Calculated properties

compound, case, functional, remark, result
AlN, "pair made of a substitutional Be impurity at the Al site and a substitutional Li impurity at the Al site, charge -1, spin 1, about C1 symmetry, nucleus: Al with 4 N at 1.85 to 1.92 Å, 3.09 Å from the atom with the most spin", PBEsol on HSE06 geometries, "the sign means little, as η is near 1", aluminum-27 nuclear quadrupole coupling eQV_zz/h 6.23 MHz
corundum (Al2O3), "pair made of a substitutional Hf impurity at the Al site and a substitutional Y impurity at the Al site, charge 0, spin 1/2, about C3 symmetry, nucleus: Al with 6 O at 1.84 to 2.01 Å, 3.53 Å from the atom with the most spin, mean of 3 alike", r2SCAN on HSE06 geometries, -, aluminum-27 nuclear quadrupole coupling eQV_zz/h -3.78 MHz; atomic spin population (Voronoi partitioning) 0.001 electrons